Simulation summary

Ga12Te5SeS4 [P2/m, #10]
functional: vdW-DF2
remark: doubtful: it includes the strain energy of another functional's geometry
E_mix (ref. Ga6Se3S2 and Ga6Te3S2, both R-3m): 6.293 meV per atom